{"formula": "melt-quenched amorphous InGaZnO4 (quench rate 270 K/ps)", "case": "In atom (bonded to 5 O; 3.78 Å from the defect) at interstitial H (charge -1; as H on metal; nearest metals In at 1.7 Å, Zn at 3.0 Å, Ga at 3.2 Å, Zn at 3.4 Å and Zn at 3.5 Å)", "xc": "LAK on r²SCAN geometries", "remark": "such values missed their lab check, which had only other elements; a learned potential made the glass; usually not the lowest form at this charge", "¹¹⁵In C_Q [MHz]": -231}